r2SCAN run on N6 Sr3 W2 (I4/mmm) finished: mean Bader charge on strontium atoms = 1.52 e, mean Bader charge on tungsten atoms = 2.41 e, mean Bader charge on nitrogen atoms = -1.56 e